Computed values

LDA gives trigonal AlGa2B3N6 [#157] (remark: doubtful: it includes the strain energy of another functional's geometry) an alloy formation enthalpy from the P3m1 parent compounds AlBN2 and GaBN2 of -1.868 meV/atom.
LDA gives IrRh [Pmmn] a theoretical band gap Eg of 0.00 eV.
optB88-vdW predicts that monoclinic Au3Ag2In(0 0 1) [#10] (thickness t = 19.2 Å) has a theoretical band gap Eg of 0.00 eV.
PBEsol gives tetragonal W3RuIr2 [#123] a density of states within about 0.2 eV of the Fermi energy of 0.653 states/eV per atom, a GH of 184.1 GPa, a VRH Young's modulus of 470.2 GPa, a single-crystal elastic constant C11 of 683.4 GPa, a single-crystal elastic constant C12 of 118.6 GPa and a single-crystal elastic constant C13 of 248.9 GPa.
HSE06 gives trigonal LaIrSbO6(11-20) [#149] (thickness t = 7.9 Å) a maximum local spin moment of 0.591 μ_B.
MS-PBEl predicts that Bi substituting for Mg (11-fold site) in Mg9Si5 [P63/m] (1 in 18) has a density of states within about 0.4 eV of the Fermi energy of 0.164 states/eV per atom.
revTPSS gives tetragonal GaP(1 0 0) [#136] (thickness t = 13.3 Å) an electron affinity (EA) of 3.93 eV. When GaP (F-43m) is measured, the electron affinity is 3.4 eV ((100) face, cleaned and annealed surface, UV photoemission).
HISS+SOC gives cubic PtPdCu2(1 1 0) [#225] (thickness t = 8.4 Å) (remark: doubtful) a density of states within about 0.2 eV of the Fermi energy of 0.413 states/eV per atom.
SevenNet-l3i5 (machine-learned potential) gives monoclinic Mg2Si3O8 [#12] (remark: without LO-TO splitting) a top zone-centre optical mode of 801 cm^-1.
HSE06+D3 gives a 2D form of monoclinic ZrTeS4 [#12] (5-layer slab) an electron affinity (EA) of 4.59 eV.
PET-MAD-S 1.6 (machine-learned potential) gives monoclinic In2Cu2Sn(0 0 1) [#15] (thickness t = 5.7 Å) a surface energy σ of 0.64 J/m2.
PET-MAD-S 1.6 (machine-learned potential) gives orthorhombic MgTi2CuZn2CdSi2 [#38] a bulk elastic modulus of 103 GPa.
HISS+SOC predicts that orthorhombic CdHg2SeTe2(1 0 0) [#36] (thickness t = 6.7 Å) has a theoretical direct band gap of 2.197 eV.
SevenNet-l3i5 (machine-learned potential) gives cubic Ti6Sn2O(1 1 1) [#225] (thickness t = 14.3 Å) a surface energy σ of 1.25 J/m2.
r2SCAN gives Ga substituting for Si (6-fold site) in Nb10Si7 [P-31m] (1 in 14) a length of lattice vector a of 7.682 angstrom, a lattice constant c of 5.334 angstrom, a mean distance between the dopant and its 6 nearest neighbours of 2.510 angstrom and a relative change in mean atomic volume of 0.367 %.
HSE03 gives tetragonal Co2PtNi2(1 1 0) [#139] (thickness t = 5.5 Å) (remark: doubtful: the run may have ended in a false, metastable or unconverged electronic or spin state) a density of states within about 0.2 eV of the Fermi energy of 0.273 states/eV per atom, a spin polarization around the Fermi energy of 2.56 % and a maximum local spin moment of 2.228 μ_B.
SCAN predicts that triclinic Ba4C2N4Br2ICl [#1] (remark: doubtful: it includes the strain energy of another functional's geometry) has a formation energy per atom of -1.71 eV atom⁻¹.
r2SCAN predicts that hexagonal U3Pd2PtIn3 [#174] has a density of states within about 0.4 eV of the Fermi energy of 1.088 states/eV per atom, a spin polarization around the Fermi energy of 52.01 % and a maximum local spin moment of 2.518 μ_B.
HISS predicts that the (110) surface of Ti3RhPt2 [P4/mmm] (8.0 Å film) has a work function Φ of 4.03 eV.
HSE06+D3 gives monoclinic Hf9Se2S16 [#12] (closely spaced impurity pair) a theoretical largest energy gap near the Fermi level of 1.797 eV, a theoretical occupied-unoccupied gap of 1.797 eV and an E_int of the pair (< 0 for attraction) of 0.008 eV.
HSE06 predicts that tetragonal SrLa5In4(1 1 0) [#123] (thickness t = 11.0 Å) has a theoretical band gap Eg of 0.00 eV.
MGGAC gives trigonal InGaAlAs3(11-20) [#156] (thickness t = 8.2 Å) a theoretical direct band gap of 2.070 eV.
SevenNet-l3i5 (machine-learned potential) predicts that neutral B_i in tetragonal VMnNi14 [#123] (32 atoms per supercell, pure elements as reference) has an E_form of -0.45 eV.
r2SCAN gives Sc8CdGa23 [P4/mmm] a length of lattice vector a of 8.186 angstrom and a lattice constant c of 8.156 angstrom.
r2SCAN gives tetragonal Ca2NbPt3Ge4 [#115] a length of lattice vector a of 4.185 angstrom and a lattice constant c of 10.94 angstrom.
r2SCAN gives Nb_V in tetragonal VNi2Si3 [#115] (site fraction 1/4) a ΔE_sub of 0.08 eV.
HSE06 predicts that P_Te in orthorhombic NaLiTe [#62] (site fraction 1/8) has a theoretical largest energy gap near the Fermi level of 2.773 eV, a theoretical occupied-unoccupied gap of 0.000 eV, a total spin magnetic moment of the cell of 0.998 μ_B and a maximum local spin moment of 0.288 μ_B.
r2SCAN gives tetragonal SrNi2Ga2(1 0 1) [#139] (thickness t = 11.5 Å) a density of states within about 0.2 eV of the Fermi energy of 0.536 states/eV per atom.
PBEsol gives the (010) surface of Cd5Se3Te2 [R3m] (6.6 Å film) an electron affinity (EA) of 4.02 eV.
r2SCAN0 predicts that Cd substituting for Zn in ZnMn3O7 [R-3] (1 in 4) (remark: not the ground state) has a theoretical largest energy gap near the Fermi level of 4.605 eV, a theoretical occupied-unoccupied gap of 4.605 eV, a total spin magnetic moment of the cell of 36 μ_B and a maximum local spin moment of 2.769 μ_B.
HSE06 predicts that the (11-20) surface of MgVN2 [R-3m] (7.2 Å film) (remark: doubtful: it includes the strain energy of another functional's geometry) has a surface energy σ of 2.22 J/m2.
LDA predicts that MgScSe2 [R3m] has a density of states within about 0.4 eV of the Fermi energy of 0.521 states/eV per atom.